With rVV10, we obtain for a 2D form of Sn₃S₃Se₂Te (space group Cm) (1 layer) a density of states within about 0.2 eV of the Fermi level of 0.225 states/eV per atom.
Calculations on ruthenium (Ru) (space group R3̄m) with DFT-PBEsol yield a density of states within about 0.2 eV of the Fermi level of 0.851 states/eV per atom and a mean Fermi velocity of 5.484 10⁵ m/s.
With SG4, we obtain for the (100) VWAsP surface (space group Pmn2₁) (9.8 Å film) a density of states within about 0.2 eV of the Fermi level of 0.652 states/eV per atom.
Calculations on Sr₂Ca (space group I4/mmm) with AM05 yield a density of states within about 0.2 eV of the Fermi level of 1.310 states/eV per atom.
Calculations on the (001) Y₅AuTe₄ surface (space group I4/m) (6.1 Å film) with DFT-PBEsol (remark: doubtful) yield a density of states within about 0.2 eV of the Fermi level of 0.722 states/eV per atom.
With MS-PBEl, we obtain for a 2D form of HfNbSn₂S₈ (space group Pm) (2 layers) a density of states within about 0.2 eV of the Fermi level of 0.351 states/eV per atom.
With rVV10, we obtain for a 2D form of CrGa₂S₄ (space group P3̄m1) (1 layer) a density of states within about 0.2 eV of the Fermi level of 0.398 states/eV per atom, a spin polarisation near the Fermi level of -20.80 %, a largest spin moment on one atom of 2.207 μB, a magnetocrystalline anisotropy (positive for an easy axis) of -0.004 meV/atom, a magnetocrystalline anisotropy per area of the film (positive for an easy axis) of -0.040 mJ/m² and an orbital moment of the most magnetic element of -0.013 μB.
Calculations on the (010) Ti₆TaIn₅ surface (space group Cmmm) (13.1 Å film) with OFR2 yield a density of states within about 0.2 eV of the Fermi level of 1.123 states/eV per atom.
Calculations on the (101) CaY₄Pt₅ surface (space group P4/mmm) (10.2 Å film) with DFT-HSE06 yield a density of states within about 0.2 eV of the Fermi level of 0.444 states/eV per atom.
Calculations on the (112̄0) UAuSn surface (space group P6₃/mmc) (5.0 Å film) with DFT (LDA) yield a density of states within about 0.2 eV of the Fermi level of 1.714 states/eV per atom, a spin polarisation near the Fermi level of 65.23 % and a largest spin moment on one atom of 2.362 μB.
Calculations on the (100) surface of IrPt4Pd3 (space group I4/mmm) (5.8 Å film) with DFT-HSE06 (remark: doubtful) yield a density of states within about 0.2 eV of the Fermi level of 1.015 states/eV per atom.
Calculations on the (0001) surface of Mn3Ga4 (space group R-3m) (13.0 Å film) with DFT-PBEsol yield a density of states within about 0.2 eV of the Fermi level of 0.589 states/eV per atom, a spin polarisation near the Fermi level of -44.88 % and a largest spin moment on one atom of 2.697 μB.
Calculations on cubic Mn₂FeGa with DFT-r2SCAN yield a density of states within about 0.2 eV of the Fermi level of 0.585 states/eV per atom, a mean Fermi velocity of 2.158 10⁵ m/s, a spin polarisation near the Fermi level of 53.97 % and a largest spin moment on one atom of 3.124 μB.
Calculations on the (110) surface of La2Rh2Au (space group Cmmm) (3.8 Å film) with HISS yield a density of states within about 0.2 eV of the Fermi level of 0.471 states/eV per atom.
With DFT (LDA), we obtain for a sheet of HfZrVS6 (space group P312) (2 layers) a density of states within about 0.2 eV of the Fermi level of 0.523 states/eV per atom, a spin polarisation near the Fermi level of 98.23 % and a largest spin moment on one atom of 0.939 μB.
Calculations on the (110) MnPt₂Al surface (space group P4/mmm) (4.0 Å film) with DFT (LDA) (remark: not the ground state) yield a density of states within about 0.2 eV of the Fermi level of 0.530 states/eV per atom and a largest spin moment on one atom of 4.065 μB.
With DFT-PBEsol, we obtain for a (110) film of Ti5Ru3 (about 9 Å thick, with Fe for the outermost Ru) a density of states within about 0.2 eV of the Fermi level of 0.788 states/eV per atom.
Calculations on Al2C (space group P63/mmc) with OFR2 yield a density of states within about 0.2 eV of the Fermi level of 0.051 states/eV per atom.
With HSE03+SOC, we obtain for Rb₂TaF₂Br₄ (space group C2/m) a density of states within about 0.2 eV of the Fermi level of 0.483 states/eV per atom.
With HSE03, we obtain for the (110) surface of CaAu3Sn3 (space group P21/m) (8.0 Å film) a density of states within about 0.2 eV of the Fermi level of 0.310 states/eV per atom.
Calculations on the (001) Fe₅Co₆Al surface (space group Immm) (17.9 Å film) with DFT-PBEsol yield a density of states within about 0.2 eV of the Fermi level of 0.651 states/eV per atom, a spin polarisation near the Fermi level of -42.63 % and a largest spin moment on one atom of 2.886 μB.
With DFT (LDA), we obtain for the (101̄0) In₂AlAs₃ surface (space group P3̄m1) (13.6 Å film) a density of states within about 0.2 eV of the Fermi level of 0.319 states/eV per atom.
With r2SCAN+SOC, we obtain for the (110) ScAuAgGa surface (space group F4̄3m) (9.2 Å film) a density of states within about 0.2 eV of the Fermi level of 0.465 states/eV per atom.
With r2SCAN+D3(BJ)-ATM, we obtain for the (110) surface of Zr4PdAu (space group P4/mmm) (4.7 Å film) a density of states within about 0.2 eV of the Fermi level of 1.241 states/eV per atom.